Intact adsorbed benzene on bare cubic TaN(100), distorted (coverage 0.65 per nm²) was studied in r2SCAN on r2SCAN+rVV10 geometries (remark: the thin slab distorts; the surface is metastable, as it has a lower form), where its work function Φ of the adsorbate/substrate system equals 3.21 eV.
the reaction Co(acac)2* → Co(acac)* + acac* on Al/Co-terminated CoAl(110) (acac: acetylacetonate) was studied in RPBE//rev-vdW-DF2 (remark: the program warned about an electronic state; the reactant is unbound in this method, so this means little), where its Ea from the adsorbed reactant equals 0.81 eV.
An O atom (bonded to 2 In and 2 Zn; 3.41 Å from the defect) (the higher in shift of 2 such) at an O vacancy (charge +2; the missing O was bonded to 1 In, 1 Ga and 2 Zn; nearest metals Zn at 2.6 Å, In at 2.6 Å, Ga at 2.7 Å, Zn at 2.8 Å and Ga at 3.2 Å) in amorphous mixed oxide of indium, gallium and zinc in the atomic proportions 1:1:4 was studied in r2SCAN meta-GGA (remark: not checked against measurements; a learned potential made the glass; without the cell's charged background, about 0.2 eV higher per unit of positive charge; with the core hole its sign may differ), where its ΔEB(O 1s, initial state) with respect to the pristine-film O average equals 0.14 eV and its change in the atom's initial-state O 1s binding energy on introducing the defect equals 0.12 eV.
the aqueous oxidation of the Si-Si bond of Si(OH)3-SiH2BH3⁻ (a cluster model of boron-doped silicon) by H2O2 (3 additional explicit water molecules, 1 M etchant, single-step oxidation) was studied in ωB97M-V/SMD//B3LYP-D4 (remark: this method missed its lab check), where its gas-phase electronic contribution to the activation free energy at 25 °C equals -10.9 kJ/mol, its continuum solvation contribution to the Gibbs energy of activation at 25 °C equals 63.1 kJ/mol, its contribution of the zero-point energy change to the free energy of activation at 25 °C equals 10.7 kJ/mol, its thermal enthalpy contribution to ΔG‡ at 25 °C equals -7.6 kJ/mol and its -TΔS term in the Gibbs free energy barrier at 25 °C equals 69.1 kJ/mol.
Within rev-vdW-DF2 + harmonic transition-state theory, inward diffusion of S at γ-TiAl(110) terminated by Al (indices of the four-atom cell, 1.5 S atoms/nm², from its most stable site on the surface to that up to 2.15 Å deep) (remark: not checked against measurements; the saddle leads to a state with a displaced host atom) is found to have a log10 of the rate coefficient in 1/s at 200 °C of -19.3, a log10 of the rate coefficient in 1/s at 300 °C of -13.8 and a log10 of the rate coefficient in 1/s at 400 °C of -9.9.
gaseous GeMe3(NiPr2) (name: (diisopropylamino)trimethylgermane) was studied in G0W0@ωB97X-D3(BJ)//ωB97X-D3(BJ), where its ionization energy of occupied level 13, counted from the highest, degenerate levels grouped equals 15.9 eV, its ionization energy of occupied level 14, counted from the highest, degenerate levels grouped equals 16.5 eV, its ionization energy of occupied level 15, counted from the highest, degenerate levels grouped equals 18.2 eV and its ionization energy of occupied level 16, counted from the highest, degenerate levels grouped equals 19.6 eV.
An O atom (bonded to 2 In and 1 Ga; 3.39 Å from the defect) at an O vacancy with one H 2.0 Å away (charge -1; as H on metal; the missing O was bonded to 3 In; the metals nearest to the vacant site are In at 1.7 Å, In at 1.7 Å, In at 2.2 Å, Ga at 3.6 Å and Ga at 3.6 Å) in amorphous mixed oxide of indium, gallium and zinc in the atomic proportions 3:1:2 was studied in r2SCAN meta-GGA (remark: such values missed their lab check; a learned potential made the glass; metals trap two of the electrons, and in HSE06 such forms are almost never as stable as charge +1), where its ¹⁷O C_Q equals 5.70 MHz and its quadrupolar asymmetry parameter ηQ equals 0.43.
Within transition-state theory on r2SCAN+rVV10, the reaction Ti-O + H2S → Ti-SH + H-O of one molecule with one Ti-O bond in amorphous TiO2 (at one 1.96 Å bond picked as typical, with the attacked Ti bonded to 6 O, and the leaving O to 3 Ti at angles of 99° and 102° to the bond) (remark: not checked against measurements; a learned potential made the glass; other bonds change too; the attacked bond doesn't fully break; no tunnelling or back reaction) is found to have a log₁₀ A (pre-exponential factor A in s⁻¹, with zero-point correction, 25 °C) of 14.4, a log₁₀ A (pre-exponential factor A in s⁻¹, with zero-point correction, 400 °C) of 13.7 and a log₁₀ A (pre-exponential factor A in s⁻¹, with zero-point correction, 900 °C) of 13.5.
Within harmonic transition-state theory on r2SCAN+rVV10//rev-vdW-DF2, the elementary step Ru(CO)4* → Ru(CO)3* + CO* on Ru/Si-terminated RuSi(110) in the CsCl structure, precovered with 14.4 Si nm⁻² (0.97 nm² surface supercell) (remark: the same calculation in rev-vdW-DF2 missed its lab check on clean surfaces' barriers; an adsorbed state may be short-lived; may be too fast, as any rise to the separated fragments isn't counted) is found to have a decadic logarithm of the forward rate coefficient in s⁻¹ at 200 °C of 9.1, a decadic logarithm of the forward rate coefficient in s⁻¹ at 300 °C of 9.6 and a decadic logarithm of the forward rate coefficient in s⁻¹ at 400 °C of 9.9.
Within r2SCAN+rVV10, the reaction Si-O + HBr → Si-Br + H-O of one molecule with one Si-O bond in amorphous Si28B6P4O75 (BPSG, 3 B : 2 P : 14 Si) (in the transition-state structure for one 1.62 Å bond of the attacked SiO4 unit, selected for a low-energy TS, the leaving O bridging 2 Si at an angle of 137°) (remark: the glass is a bond-switching model) is found to have a QTAIM charge of the attacked Si center of 3.14 e, a Bader charge on the leaving O atom of -1.48 e, a Bader effective charge of the Br atom originating from the molecule of -0.66 e and a net atomic charge of the transferred H from Bader analysis of 0.64 e.
Within LAK on r2SCAN geometries, an O atom (bonded to 2 In and 1 Ga; 2.55 Å from the defect) at interstitial H (charge -1; as H on metal; nearest metals Ga at 1.6 Å, In at 2.0 Å, In at 3.1 Å, In at 3.3 Å and In at 3.4 Å) in amorphous mixed oxide of indium, gallium and zinc in the atomic proportions 4:1:1 (remark: such values missed their lab check; a learned potential made the glass; usually not the lowest form at this charge; includes a lasting rearrangement of the glass) is found to have a ¹⁷O C_Q of 4.66 MHz.
The etch step *PH2 + *PH → *P + PH3(g) (PH3 forming from PH2 and a neighbouring PH; once the site has reacted with 3 HCl) on bare GaP(110) (1.25 nm² cell) was studied in HSE06-D3(BJ)//r2SCAN+rVV10 (remark: not checked against measurements; a better way to the gas may need less; the product's form varies between like surfaces), where its desorption energy of the gas-phase product equals 1.20 eV.